Simulation summary

- lithiotantite (Ta3LiO8), (1 0 1) face, 8 O termination above LiTa3, from the bulk band edges: HSE06 VBM depth below vacuum 9.95 eV